Calculated properties

| Formula | Symmetry | System | Theory | Remark | Result |
|---|---|---|---|---|---|
| Rh₂TiHf₃ | P4mm, no. 99 | - | SCAN | - | electronic density of states near the Fermi level (within about 0.2 eV) 0.631 states/eV per atom |
| Al₂ZnNiEu | I4mm, no. 107 | - | r²SCAN | - | electronic density of states near the Fermi level (within about 0.2 eV) 1.077 states/eV per atom; spin polarization around the Fermi energy 44.41 %; Voigt–Reuss–Hill shear modulus 36.64 GPa; polycrystalline Young's modulus (Hill) 95.05 GPa; elastic constant C11 115.1 GPa; elastic constant C12 53.21 GPa |
| Zr₂HfC₂ | R3̄m, no. 166 | - | GGA-PBEsol | - | electronic density of states near the Fermi level (within about 0.2 eV) 0.392 states/eV per atom; Voigt–Reuss–Hill shear modulus 88.55 GPa; polycrystalline Young's modulus (Hill) 222.7 GPa; elastic constant C11 368.2 GPa; elastic constant C12 82.45 GPa; elastic constant C13 58.12 GPa |
| Zr2MoC2N | P-3m1 | - | OFR2 | - | electronic density of states near the Fermi level (within about 0.2 eV) 0.356 states/eV per atom |
| ScYSe₂ | R3m, no. 160 | - | mBEEF | - | electronic density of states near the Fermi level (within about 0.2 eV) 0.287 states/eV per atom; mean Fermi velocity ⟨vF⟩ 2.823 10⁵ m/s |
| GaCu₆Hf | P4/mmm, no. 123 | - | LDA | - | electronic density of states near the Fermi level (within about 0.2 eV) 0.514 states/eV per atom |
| PtCd2 | Fm-3m | - | HSE | - | electronic density of states near the Fermi level (within about 0.2 eV) 0.262 states/eV per atom; mean Fermi velocity ⟨vF⟩ 12.69 10⁵ m/s |
| AuLa₂ | R3̄m, no. 166 | - | HSEsol | - | electronic density of states near the Fermi level (within about 0.2 eV) 1.337 states/eV per atom; mean Fermi velocity ⟨vF⟩ 2.940 10⁵ m/s |
| NbPt | Pmma | +1.6% uniaxial strain along [001], other dimensions held | r²SCAN | - | electronic density of states near the Fermi level (within about 0.2 eV) 0.847 states/eV per atom; mean Fermi velocity ⟨vF⟩ 4.106 10⁵ m/s; strain energy 5.033 meV per atom; tension-positive uniaxial stress 6.081 GPa |
| NiBa₂Ge | R3m, no. 160 | - | BEEF-vdW | - | electronic density of states near the Fermi level (within about 0.2 eV) 0.840 states/eV per atom; mean Fermi velocity ⟨vF⟩ 2.466 10⁵ m/s |
| 1T-platinum ditelluride | - | -0.5% axial strain in the [112̄0] direction | r²SCAN | - | electronic density of states near the Fermi level (within about 0.2 eV) 0.375 states/eV per atom; mean Fermi velocity ⟨vF⟩ 5.067 10⁵ m/s; strain energy 0.195 meV per atom; tension-positive uniaxial stress -0.519 GPa |
| B₅P₃NSb | R3m, no. 160 | - | r2SCAN+SOC | - | electronic density of states near the Fermi level (within about 0.2 eV) 0.050 states/eV per atom |
| PtRuMoTa | Pmmm, no. 47 | - | LDA | - | electronic density of states near the Fermi level (within about 0.2 eV) 0.716 states/eV per atom; mean Fermi velocity ⟨vF⟩ 5.830 10⁵ m/s |
| SrAl2Y | Fm-3m | - | r²SCAN | - | electronic density of states near the Fermi level (within about 0.2 eV) 0.533 states/eV per atom; mean Fermi velocity ⟨vF⟩ 5.658 10⁵ m/s; Drude ħω_p (rms average over x, y and z) 4.498 eV; ρ0λ averaged over transport directions 16.30 10⁻¹⁶ Ω m² |
| Sn₃Ge₂C | I4̄m2, no. 119 | +2% axial strain in the [001] direction | HSE12s | - | electronic density of states near the Fermi level (within about 0.2 eV) 0.068 states/eV per atom; strain energy 2.747 meV per atom; tension-positive uniaxial stress 1.813 GPa |
| Sn₂Pb₂CdTe₅ | Imm2, no. 44 | lattice parameters set to MgPb₂Sn₂Te₅ values | LAK | - | electronic density of states near the Fermi level (within about 0.2 eV) 0.051 states/eV per atom |
| SnCd₃S₃Se | R3m, no. 160 | - | BEEF-vdW | - | electronic density of states near the Fermi level (within about 0.2 eV) 0.084 states/eV per atom |
| Ca2Rh2Ag | Immm | - | HSE | - | electronic density of states near the Fermi level (within about 0.2 eV) 0.313 states/eV per atom |
| In₂Te | Cmcm, no. 63 | under biaxial strain of +1% in the (100) plane | HISS+SOC | - | electronic density of states near the Fermi level (within about 0.2 eV) 0.277 states/eV per atom; strain energy 0.916 meV per atom; average in-plane stress (σxx + σyy)/2 (tensile > 0) 0.513 GPa |
| RuLaGe₂ | R3̄m, no. 166 | - | LDA | - | electronic density of states near the Fermi level (within about 0.2 eV) 0.653 states/eV per atom; mean Fermi velocity ⟨vF⟩ 4.118 10⁵ m/s |
| BiSbAs₂ | R3m, no. 160 | -0.5% axial strain in the [11̄00] direction | optPBE-vdW | - | electronic density of states near the Fermi level (within about 0.2 eV) 0.165 states/eV per atom; strain energy 0.134 meV per atom; tension-positive uniaxial stress -0.290 GPa |
| NiAs-type beryllium telluride | - | - | GGA-PBEsol | - | electronic density of states near the Fermi level (within about 0.2 eV) 0.161 states/eV per atom; mean Fermi velocity ⟨vF⟩ 5.864 10⁵ m/s; E − EZB 422.2 meV per atom |
| L12 InPt₃ | - | under biaxial strain of +1.6% in the (111) plane | r2SCAN-L | - | electronic density of states near the Fermi level (within about 0.2 eV) 0.795 states/eV per atom; mean Fermi velocity ⟨vF⟩ 3.844 10⁵ m/s; strain energy 6.775 meV per atom; average in-plane stress (σxx + σyy)/2 (tensile > 0) 4.093 GPa |
| B1 niobium(IV) carbide | - | - | HSE | - | electronic density of states near the Fermi level (within about 0.2 eV) 0.293 states/eV per atom; mean Fermi velocity ⟨vF⟩ 10.07 10⁵ m/s |
| Rh₂BaO₆ | P3̄1m, no. 162 | - | r2SCAN+SOC | doubtful: the average over energy may be far from the value at the Fermi level itself, and can even change the other way | electronic density of states near the Fermi level (within about 0.2 eV) 0.517 states/eV per atom |
| CuAg₃ | I4/mmm, no. 139 | - | PBEsol+SOC | - | electronic density of states near the Fermi level (within about 0.2 eV) 0.283 states/eV per atom |
| Zr2MoCu | P4/mmm | - | r²SCAN | - | electronic density of states near the Fermi level (within about 0.2 eV) 0.858 states/eV per atom; mean Fermi velocity ⟨vF⟩ 3.778 10⁵ m/s |
| HfPt2Si2 | I4/mmm | - | HSE | - | electronic density of states near the Fermi level (within about 0.2 eV) 0.416 states/eV per atom |
| Ag₂PtHf | I4/mmm, no. 139 | lattice parameters set to HfPtPd₂ values | HSE | - | electronic density of states near the Fermi level (within about 0.2 eV) 0.304 states/eV per atom; mean Fermi velocity ⟨vF⟩ 6.674 10⁵ m/s |
| barium metal-I | - | - | LDA | - | electronic density of states near the Fermi level (within about 0.2 eV) 1.235 states/eV per atom; mean Fermi velocity ⟨vF⟩ 4.075 10⁵ m/s |
| NiSrBr₆ | R3̄m, no. 166 | - | SCAN | - | electronic density of states near the Fermi level (within about 0.2 eV) 0.187 states/eV per atom |
| Ga₂Co₃Ge | Cmmm, no. 65 | - | GGA-PBEsol | - | electronic density of states near the Fermi level (within about 0.2 eV) 0.486 states/eV per atom; spin polarization around the Fermi energy 37.29 %; maximum local spin moment 0.536 μB |